First-principles data

| crystal | space group | functional | result |
|---|---|---|---|
| SrLa2Se4 | Fd-3m | r2SCAN+rVV10 | 1D u_rms(Sr) at 298 K 0.137 Å; 1D u_rms(La) at 298 K 0.133 Å; 1D u_rms(Se) at 298 K 0.138 Å |
| Rb₂MoO₃(SeO₃) | Pnma | DFT (r2SCAN) | high-frequency edge of the phonon DOS 949 cm-1; average phonon frequency ⟨ω⟩ 321 cm-1; Debye temperature θ_D from the average phonon frequency 616 K; maximum phonon gap 150 cm-1; zero-point energy correction 59.7 meV atom⁻¹; specific heat at constant volume at 298 K 0.444 J g⁻¹ K⁻¹ |